[HSE06 on HSE06+D3(BJ) geometries] a-HfO2 on monolayer WSe2, Hf atom (bonded to 4 O at 1.94 to 2.01 Å and 1 Se at 3.15 Å; 4.6 Å from the defect's centre; 1.4 Å into the amorphous HfO2 from the interface) at an O vacancy with added H (charge +3; 0.9 Å into the amorphous HfO2 from the interface) in a stack (remark: one small model of the interface; includes a wider rearrangement of the stack; an unsure alignment; atoms move off their sites; the passivant doesn't stay bonded at the defect): q_Hf (IAO, ground state) = 1.51 e